First-principles data

Fe on In's site with added H near the interface of amorphous HfO2 on amorphous In2O3, 3.0 Å into the amorphous In2O3 from interface 1 by TASK (remark: one site in one model; a metastable level in HSE06; the glass itself may hold the carrier; not checked against measurements) → (+2/+1) charge transition level above the a-In₂O₃ VBM 0.74 eV